RPBE on rescaled rev-vdW-DF2 geometries run on H on one Ti site 4.2 Å below the TiN(100) surface, H against the vacancy wall, formation of the vacancy counted (remark: the same calculation in rev-vdW-DF2 missed its lab check on pure metals; run without spin, though it may be magnetic) finished: H-for-Ti substitution energy vs. ½ H2(g) and bulk Ti = 3.44 eV
DFT (LDA) run on cation-codoped polar orthorhombic Hf0.5Zr0.5O2 containing Ge (6.25% of cation sites) and Ce (6.25% of cation sites), 0 GPa, Hf14Zr14Ge2Ce2O64 quasirandom supercell, single configuration (remark: not checked against measurements) finished: a = 5.223 angstrom, unit-cell edge b = 5.013 angstrom, c lattice parameter = 5.028 angstrom
DFT-r2SCAN run on grain-boundary diffusion of O along the Σ11 (113)[1-10] symmetric tilt boundary of fcc Ag (remark: this method missed its lab check) finished: sum of migration energy along [1-10] and any defect formation energy = 0.71 eV, sum of migration energy along [33-2] and any defect formation energy = 0.78 eV, activation energy in the easiest direction minus the bulk value = 0.24 eV, Q_gb − Q_v + E_seg (minimum over directions, E_seg < 0 for segregation) = -0.24 eV
r2SCAN on r2SCAN+rVV10 geometries run on hydroxylated bixbyite In2O3(111), with 3.4 bridging OH per nm², surface In atom (bonded to 5 O, and to O of the adsorbate; 1.4 Å below the adsorbate-free surface's top heavy atom) beside reacted acetylacetone (enol) (split into C5H7O2 (on In) and H (on O)), coverage 0.56 per nm² (remark: other products may be lower) finished: ground-state Bader charge of In = 1.95 e, final-state Bader charge of In, including the core-hole charge = 2.40 e